compound, case, functional, remark, result
clean ruthenium (0001) surface, "reaction Co(CO)3(NO) → Co(CO)3* + NO* at a full inhibitor layer of (dimethylamino)trimethylsilane (bound by SiMe3(NMe2) → SiC5H14N* + ½ H2; 1.9 per nm²), 1.57 nm² surface unit cell", optB88-vdW//r²SCAN+rVV10, "not checked against measurements; from a constrained structure, not a true saddle; the inhibitors move aside, over an unknown barrier; the top may be a constrained point on the way into the layer", "apparent activation energy relative to the separated reactants 0.18 eV; inhibitor-induced shift in transition-state energy (inhibited minus uninhibited surface, each at its best site) 3.09 eV"
amorphous HfO2 with 6.7×10¹⁴ OH/cm², "reaction HfCl4 → HfCl3* + Cl* at a full inhibitor layer of FC6H4NH2 (bound by FC6H4NH2 + OH* → C6H5NF* + H2O; 3.3 per nm²), less one molecule per cell,, 1.19 nm² surface unit cell", optB88-vdW//r²SCAN+rVV10, not checked against measurements; one patch of a glass that a learned potential made, "apparent activation energy relative to the separated reactants -1.40 eV; energy barrier with respect to the adsorbed state 1.17 eV; inhibitor-induced shift in transition-state energy (inhibited minus uninhibited surface, each at its best site) 0.60 eV; ΔE_rxn (separated reactants → adsorbed products) -1.67 eV"
clean tungsten (110) surface, "reaction [C4H9S]* + Hf(NMe2)4 → NMe2* + [C4H9S]Hf(NMe2)3 (Hf(NMe2)4 = tetrakis(dimethylamido)hafnium) at a full inhibitor layer of butanethiol (bound by BuSH → C4H9S* + ½ H2; 6.1 per nm²), 1.48 nm² surface unit cell", optB88-vdW//r²SCAN+rVV10, "not checked against measurements; an inhibitor lifts off the surface, over an unknown barrier; from a constrained structure, not a true saddle", apparent activation energy relative to the separated reactants 7.48 eV; energy barrier with respect to the adsorbed state 8.15 eV
clean copper (111) surface, "reaction TiBr4 → TiBr3* + Br* at a full inhibitor layer of butanethiol (bound by BuSH → C4H9S* + ½ H2; 6.1 per nm²), 1.48 nm² surface unit cell", r²SCAN+rVV10, "not checked against measurements; an inhibitor lifts off the surface, over an unknown barrier; includes a rearrangement of the surface; the inhibitors move aside, over an unknown barrier; the top may be a constrained point on the way into the layer", "apparent activation energy relative to the separated reactants 1.34 eV; inhibitor-induced shift in transition-state energy (inhibited minus uninhibited surface, each at its best site) 3.18 eV"